Within rev-vdW-DF2, the band of the rock of CH3 bonded to O (4 modes per cell) at the reacting site after the step Si-H* + Si(nPr)(OMe)3 → Si-Si(nPr)(OMe)2* + MeOH on Si(100)-(2×1), with one H on each dimer atom (1.2 nm² cell) (remark: not checked against measurements; the product may have lower forms) is found to have an IR intensity per cell with the field normal to the surface of 1.0 km/mol.
Within PBEsol, the band of the Si-N stretch of NH2 bonded to Si (mixed with the motion of the slab's own bonds; 2 modes per cell) at the reacting site before the step N-H* + Hf(MeCp)2Me(OMe) → N-Hf(MeCp)2(OMe)* + CH4 on β-Si3N4(0001) with 6.0 NH2 and 6.0 NH per nm² (1.5 nm² cell) (remark: not checked against measurements; rough, from few k-points) is found to have a total in-plane IR intensity per cell (both components added) of 200 km/mol.
Within r²SCAN+rVV10, the band of the O-H stretch of hydrogen-bonded OH bonded to Si (the lower in wavenumber of 2 such; one mode per cell) at the reacting site after the step O-H* + SiMe2(NMe2)2 → O-SiMe2(NMe2)* + HNMe2 on Q³ α-cristobalite SiO<sub>2</sub>(101) surface (4.9 SiOH nm⁻²) (slab model with a cell area of 1.6 nm²) (remark: not checked against measurements; the product may have lower forms) is found to have an IR intensity per cell with the field normal to the surface of 1200 km/mol.